DFT results

dissociative electron capture by gaseous SO2Cl to give SO2 + Cl⁻ by ωB97M-V//ωB97X-D3(BJ) (remark: not checked against measurements) → thermochemical threshold at 0 K -3.16 eV
Be (P63/mmc), slip by 1/3[-12-10] on (10-10) by LDA on r2SCAN geometries (remark: not checked against measurements) → unstable SFE with out-of-plane relaxation only 1114 mJ/m²
H–N bond cleavage in adsorbed NH, leaving H* and N*, on RhAl(110) with mixed Al/Rh termination by harmonic transition-state theory on optB88-vdW//rev-vdW-DF2 (remark: the same calculation in rev-vdW-DF2 missed its lab check on barriers) → log10(k1/s⁻¹), forward step, T = 200 °C -4.1, log10(k1/s⁻¹), forward step, T = 300 °C -1.0, log10(k1/s⁻¹), forward step, T = 400 °C 1.1, log10 of the backward rate constant in site⁻¹ s⁻¹ at 300 °C and unit coverages 3.6
AlN(0001), with NH2 on three in four of the top Al atoms and NH3 on the rest, carrying the product of N-H* + Ru(EtCp)2 → N-Ru(EtCp)* + EtCpH, reaction Ru(EtCp)* + H2 → RuH* + EtCpH, 1.00 nm² cell by rev-vdW-DF2//r2SCAN+rVV10 (remark: not checked against measurements; the polar slab has an unscreened field; the precursor's own reaction is doubtful; the reference surface relaxed to a lower form) → energy of the adsorbed products relative to the separated reactants 1.03 eV